Calculated properties

YScO3 (Ibca, No. 73) by G0W0@r2SCAN, before the exciton → calculated fundamental gap from G0W0 without electron–hole interaction 6.24 eV
LiBC4N4 (P-43m, No. 215) by G0W0@r2SCAN, before the exciton → calculated fundamental gap from G0W0 without electron–hole interaction 10.88 eV
wurtzite GaN (P6_3mc, No. 186) by G0W0@r2SCAN, before the exciton → calculated fundamental gap from G0W0 without electron–hole interaction 3.50 eV
ordered Sc0.5Al0.5N (Pmc2_1, No. 26) by G0W0@r2SCAN, before the exciton → calculated fundamental gap from G0W0 without electron–hole interaction 4.50 eV
Ga2SiSe (I-42d, No. 122) by G0W0@r2SCAN, before the exciton → calculated fundamental gap from G0W0 without electron–hole interaction 1.88 eV
LiBeN (P21/c) by G0W0@r2SCAN, before the exciton → calculated fundamental gap from G0W0 without electron–hole interaction 4.72 eV
Cd2ZnS3 (Cmc2_1, No. 36) by G0W0@r2SCAN, before the exciton → calculated fundamental gap from G0W0 without electron–hole interaction 2.72 eV
columbite CdTa2O6 by G0W0@r2SCAN, before the exciton → calculated fundamental gap from G0W0 without electron–hole interaction 4.63 eV